Calculated properties

## cubic Au2 Mn1 Zn1(110) surface [Fm3̄m], 6.6 Å film
HSE06 results
computed band gap E_g: 0.0 eV

## orthorhombic Au1 La1 Zn2(001) surface [Cmcm], 13.5 Å film
HSE06 results
computed band gap E_g: 0.0 eV

## tetragonal In1 Sc1 Sr1 [P4/nmm]
OFR2 results
computed band gap E_g: 0.0 eV

## LuTaO4 [I41/a]
HSE06 results
computed band gap E_g: 6.0 eV

## tetragonal Ga4 Sc1 Ta2(101) surface [I4/mmm], 8.4 Å film
r2SCAN results
computed band gap E_g: 0.0 eV

## hexagonal Ca1 In2(112̄0) surface [P6₃/mmc], 9.7 Å film
PBEsol results
computed band gap E_g: 0.0 eV

## tetragonal Au5 Ti3 [P4/mmm]
PBEsol results
computed band gap E_g: 0.0 eV

## tetragonal Fe4 Hf5 Pd1(101) surface [P4/mmm], 12.1 Å film
HSE06 results
computed band gap E_g: 0.0 eV

## BaPdZnSb2 [P4/nmm], (110) surface, 9.5 Å film
HSE06 results
computed band gap E_g: 0.0 eV

## tetragonal Ir1 Pt1 Rh2 [P4/mmm]
HSEsol+SOC results
computed band gap E_g: 0.0 eV

## La4HfAs5 [I4], (100) surface, 14.1 Å film
HSE06 results
computed band gap E_g: 0.0 eV

## hexagonal Al3 Fe1 Sn2 Y3(101̄0) surface [P6̄2m], 18.6 Å film
HSE06 results
computed band gap E_g: 0.0 eV

## Ca3 Ge2 In3 Rh1, thin film exposing the (101̄0) face, about 13 Å thick (on the ordered crystal's own axes), with Y for the outermost Ca
optPBE-vdW results
computed band gap E_g: 0.0 eV

## tetragonal Ba1 Ir2 Sn2(100) surface [P4/nmm], 6.8 Å film
TASK results
computed band gap E_g: 0.0 eV

## orthorhombic Cu2 Mn1 Ti6 V6 [Fmmm]
HSE06 results
computed band gap E_g: 0.0 eV

## triclinic As1 Ge1 Sb1 Sr2(100) surface [P1̄], 13.5 Å film
r2SCAN+D3(BJ)-ATM results
computed band gap E_g: 0.7 eV